When an O atom (bonded to 1 In and 2 Ga; 3.52 Å from the defect) at an O vacancy holding one H (charge -1; as H on metal; the missing O was bonded to 2 In and 1 Zn; nearest metals Zn at 1.4 Å, Ga at 1.5 Å, In at 2.4 Å, Zn at 2.9 Å and Zn at 3.5 Å) in amorphous phase of InGaZnO₄ (3 K/ps quench) is calculated with HSE06 on r2SCAN geometries (remark: such values missed their lab check; a learned potential made the glass; metals trap two of the electrons, and in HSE06 such forms are almost never as stable as charge +1), the quadrupole coupling C_Q of ¹⁷O is 6.03 MHz.